compound, space group, case, functional, remark, result
amorphous phase of In-Ga-Zn-O with 1:1:4 cation stoichiometry, -, "O atom (neighbours Zn at 1.90 Å (which has 3 O), Zn at 1.95 Å (4 O), In at 2.14 Å (6 O); 2.79 Å from the defect) at an O vacancy (charge +1; the missing O was bonded to 1 In and 3 Zn; nearest metals Zn at 1.7 Å, Zn at 1.7 Å, Zn at 1.9 Å, In at 2.4 Å and Ga at 3.6 Å)", LAK on r2SCAN geometries, a learned potential made the glass; this form is never the stable one in HSE06, net s spin on the atom (in its PAW sphere) 0.008 electrons; net p spin on the atom (in its PAW sphere) 0.078 electrons
CO adsorbed on Ir(211), -, -, detailed balance with unit sticking on RPBE//rev-vdW-DF2, the same calculation in rev-vdW-DF2 missed its lab check on binding energies, log10 of the desorption rate constant in s⁻¹ (200 °C) -6.4; log10 of the desorption rate constant in s⁻¹ (300 °C) -2.6; log10 of the desorption rate constant in s⁻¹ (400 °C) 0.1
an adatom of Hf on free-standing monolayer 1T-PtSe2, -, -, r2SCAN+rVV10, an unsure charge correction; such values missed their lab check, transition level above valence band (+2/+1) -0.56 eV; transition level below conduction band (+2/+1) 2.14 eV; transition level relative to the vacuum level (+2/+1) -6.51 eV
zinc blende BN, -, "carbon-vacancy pair (C_{B}–V_{B}), charge -2, atom: N with 1 C at 1.39 Å and 2 B at 1.51 Å, 1.4 Å from the defect", r2SCAN ΔSCF, such values missed their lab check, core-level N 1s binding-energy shift (relative to the perfect crystal) -2.11 eV; initial-state part of the N 1s shift (relative to the perfect crystal) -2.27 eV; final-state (screening) part of the N 1s shift (relative to the perfect crystal) 0.16 eV
gaseous HfCl4(NCMe), -, name: (acetonitrile)tetrachlorohafnium, binary-encounter-Bethe (BEB) theory on Hartree-Fock orbitals with an ωB97M-V threshold, not checked against measurements; Hartree-Fock's electronic state may differ from DFT's, total electron-impact ionization cross section at 100 eV 21.1 Å²; total electron-impact ionization cross section at 200 eV 16.6 Å²; total electron-impact ionization cross section at 500 eV 9.64 Å²; total electron-impact ionization cross section at 1000 eV 5.82 Å²
Si-terminated NiSi2(111) slab with Zn substituted at one Si site 3.0 Å below the surface, -, -, rev-vdW-DF2, this method missed its lab check on pure metals, "substitution energy (Zn taken from solid Zn, Si returned to solid Si) -0.27 eV; segregation energy (from the like site 4.6 Å deep, negative if this site is favored) 0.03 eV"
NiAl, Pm-3m, "O trapped at a vacancy of Al, 4 Al and 1 Ni neighbouring O, after migration of one Ni from its own sublattice to that of Al, energy to create the vacancy included, O supplied by H2O liberating H2, Al removed to a pure Al reservoir", r2SCAN+rVV10 on rescaled r2SCAN geometries, not checked against measurements, solution energy (without zero-point energy) 2.62 eV; solution energy (with zero-point energy from r2SCAN) 2.38 eV
the aqueous cleavage of the B-O bond of B(OH)2-OSi(OH)3 (a cluster model of borosilicate glass) by OH⁻, -, "3 further explicit waters, etchant at 1 mol/L, associative path", PBE0-D3(BJ)/SMD//B3LYP-D4, this method missed its lab check; the change with temperature is unreliable, "log10 of the Eyring rate per bond in s⁻¹ (80 °C, 1 mol/L of etchant) 5.8"
surface-bound SiCl3 on silicon-terminated CoSi2(111), -, -, rev-vdW-DF2, -, shortest bond from adsorbate Si to surface Co 2.29 Å; Cl-Si bond length within the adsorbate 2.10 Å
Si + Fe system (two neutral atoms in free space), -, "lowest-energy state found, classical scattering from the repulsive branch, as a function of c.m. collision energy", scalar-relativistic LDA, not checked against measurements, momentum-transfer cross section (at 100 eV) 2.81 Å²; momentum-transfer cross section (at 300 eV) 1.72 Å²; momentum-transfer cross section (at 1000 eV) 0.835 Å²; momentum-transfer cross section (at 3000 eV) 0.382 Å²
an isolated pair of neutral Cd and Tl atoms, -, "lowest electronic state found, head-on collision, by centre-of-mass energy", scalar-relativistic PBE0, "not checked against measurements; lacks spin-orbit coupling, which matters here", distance of closest approach (at 1 eV) 2.325 Å; distance of closest approach (at 3 eV) 2.112 Å; distance of closest approach (at 10 eV) 1.837 Å; distance of closest approach (at 30 eV) 1.574 Å; distance of closest approach (at 100 eV) 1.285 Å
[Hg(NH3)4]²⁺ in aqueous solution, -, "T-4 geometry, singlet spin state", B3LYP-D4/C-PCM with no outer waters, -, N-H bond length of the most positive H 1.023 Å; zero-point energy 395.3 kJ/mol; harmonic wavenumber of the symmetric stretch of the bonds to Hg 359 cm-1; coordination number of Hg 4
tetragonal PbTiO3, P4mm, antimony atom occupying a titanium lattice site, r2SCAN, -, "distance from the Sb atom to its nearest neighbour, O (charge +1) 1.91 Å; displacement of the Sb atom from the lattice site (charge +1) 0.24 Å; distance from the Sb atom to its nearest neighbour, O (charge -1) 2.06 Å; displacement of the Sb atom from the lattice site (charge -1) 0.11 Å"
P21/c monoclinic ZrO2 with cation-site Gd (6.25%) and anion-site F (3.12%), -, "zero pressure, one Zr30Gd2O62F2 SQS", r2SCAN+rVV10, -, effective coordination number of F 2.9; mean bond length of F 2.202 Å
CH3CH(CH3)NC(CH3)O + O → CH3CH(CH2)NC(CH3)O + OH reaction with all species adsorbed on Co(0001), -, -, RPBE//rev-vdW-DF2, -, activation barrier from the separately adsorbed reactants 1.69 eV
vacuum-separated HfO2 (211) slab containing 5 cation planes and constructed from the antipolar orthorhombic structure (space group Pbca), -, "indexed with a = 10.0 Å, b = 5.2 Å, c = 5.0 Å, coverage of 8 H2O per 89 Å² on each surface", LDA on r2SCAN+rVV10 geometries, not checked against measurements, energy relative to the bulk monoclinic (P21/c) phase and free H2O at 0 K -172.1 meV per cation; energy of the crystal that it was cut from relative to the bulk monoclinic (P21/c) phase 28.9 meV per cation
GaI3 → GaI2 + I (gas phase), -, -, r2SCAN-D4//ωB97X-D3(BJ), not checked against measurements, bond dissociation energy at 0 K 2.73 eV
wurtzite AlN, P63mc, "vacancy-vacancy pair (V_{Al}–V_{N}), charge +1, spin 1/2, about C1 symmetry, nucleus: Al with 4 N at 1.88 to 1.90 Å, 4.62 Å from the atom with the most spin", PBEsol on HSE06 geometries, the isotropic part lacks core polarization, isotropic ²⁷Al hyperfine coupling a 5.53 MHz; axial ²⁷Al hyperfine coupling b (A∥ = a + 2b) 1.10 MHz
reaction B2* → 2 B* on Si-terminated C54-TiSi2(111), -, -, RPBE//rev-vdW-DF2, "the saddle has no imaginary mode on a rigid slab; the surface itself rearranges; the barrier may be too low, as DFT didn't follow the whole path", activation barrier from the adsorbed reactant 1.64 eV
non-polar orthorhombic (Pbcn) HfO2 with Se on 6.25% of the anion sites, -, fully relaxed Hf32O60Se4 supercell, PBEsol, not checked against measurements, energy relative to the polar Pca21 phase -2.2 meV per formula unit
Cl-passivated Ge(001)-(2×1), -, "reaction H(g) + Cl* → HCl(g) (abstraction by a radical) at a surface Ge atom, surface cell area 2.56 nm²", transition-state theory on HSE06-D3(BJ)//r2SCAN+rVV10 with a CCSD(T) cluster correction, r2SCAN+rVV10 missed its lab check on barriers, "log10 of the rate of crossing the barrier in s⁻¹ (from the gas at 1 Torr, per free site, 300 °C) 4.1; log10 of the rate of crossing the barrier in s⁻¹ (from the gas at 1 Torr, per free site, 400 °C) 4.4; log10 of the rate of crossing the barrier in s⁻¹ (from the gas at 1 Torr, per free site, 500 °C) 4.7"
the reaction cyclo[C(CH2CH3)(SiI3)CHCHCHCH]* → cyclo[C(CH2CH3)(SiI2)CHCHCHCH]* + I* on Ru/Si-terminated CsCl-type RuSi(110), -, -, RPBE//rev-vdW-DF2, -, energy of the transition state relative to the gas-phase reactant 0.61 eV
near-interfacial nitrogen vacancy in the Si3N4/Si(111) system, -, "z = 4.2 Å into a-Si3N4 (z = 0 at interface 2), bonding neighbors: 3 Si", HSE06, one site in one model, "net spin moment (charge state 0) 1 μB; shortest distance across the vacancy, Si-Si (charge state 0) 2.46 Å; largest Hirshfeld spin of one atom, on Si (charge state 0) 0.49 μB"
Sb_Ga defect in a free-standing GaSe monolayer, -, -, dielectric-dependent range-separated hybrid r2SCAN, -, most stable charge with Fermi level in mid gap 0.00 e; highest stable charge 2 e; lowest stable charge -2 e